tetragonal calcium rhodium silver nitride (Ca2RhAgN) (space group #123), neutral vacant Rh site, 30-atom cell by DFT (PBEsol) -> average DOS within approximately ±0.4 eV of the Fermi level 0.410 states/eV per atom
hexagonal LiO (space group #194), Ta-on-Li substitution (site 2 of 2), 1 in 16 by MACE-MPA-0 (machine-learned potential) -> substitution energy E_sub -7.38 eV
chalcopyrite AgGaTe2, Ru-on-Ag substitution, 1 in 8 by DFT (r2SCAN) (remark: doubtful) -> total spin magnetic moment of the cell 0.185 μB, max. atomic spin moment ms 0.127 μB
α-SnO (space group P4/nmm), sheet, 1 layer by r²SCAN+D3(BJ) -> average nearest-neighbor distance 2.222 Å, vertical distance between the top and bottom atoms 2.360 Å, lattice parameter a 3.767 Å
monoclinic calcium gold silicide (Ca4Au5Si3) (space group #8), Sb-on-Si substitution (site 3 of 3), 1 in 9 by DFT (r2SCAN) -> lattice parameter a 10.61 Å, length of lattice vector b 4.477 Å, lattice constant c 10.64 Å, average distance from the dopant site to its 4 nearest neighbors 2.816 Å, relative variation of the volume per atom 1.808 %
monoclinic As2 S1 Sc6(010) surface (space group #12), 7.4 Å film by BEEF-vdW -> average DOS within approximately ±0.2 eV of the Fermi level 1.203 states/eV per atom
Cr2As (space group P4/nmm), (001) surface, 12.4 Å film by DFT (r2SCAN) -> calculated VBM–CBM gap 0.00 eV
monoclinic scandium zirconium oxide (Sc3ZrO) (space group #8), neutral vacant Sc site (site 2 of 4), 30-atom cell, from the pure elements by r²SCAN+SOC (remark: doubtful: it includes the strain energy of another functional's geometry) -> energy of formation 2.29 eV
tetragonal intermetallic TaMo5Mn2Ru4 (space group #107) by DFT (PBEsol) (remark: doubtful: the cell and its end members may not have kept one structure) -> formation energy referenced to the P4/mmm phases of Ta3MnRu2 and Mo3MnRu2 32.15 meV/atom
tetragonal Cl2 Cs2 I2 Sn1(100) surface (space group #139), 5.5 Å film by DFT (PBEsol) -> specific surface energy 0.11 J m-2
monoclinic Bi3 S2 Sb1 Se2 Te2 (space group #6) by r²SCAN+D3(BJ) -> electron effective mass 0.17 m_e
triclinic titanium telluride (Ti3Te5) (space group #2), neutral vacant Ti site (site 3 of 4), 32-atom cell, Te-rich by BEEF-vdW (remark: doubtful: it includes the strain energy of another functional's geometry) -> energy of formation 0.27 eV
Ta3MoSi2 (space group Fmm2), (110) surface, 4.3 Å film by DFT (LDA) -> average DOS within approximately ±0.2 eV of the Fermi level 0.721 states/eV per atom
BaNiO3 (space group P63mc), Ti substituting for Ba, 1 in 6 by DFT (PBEsol) -> lattice parameter a 5.554 Å, lattice constant c 4.880 Å, average distance from the dopant site to its 18 nearest neighbors 3.037 Å, relative variation of the volume per atom 0.717 %
hexagonal intermetallic HfPdSn (space group #186), neutral Sn on the Hf site, 36-atom cell, from the pure elements by DFT (PBEsol) -> energy of formation 2.03 eV
orthorhombic Ag2 F5 H2 (space group #71) by HSE03 -> calculated VBM–CBM gap 0.00 eV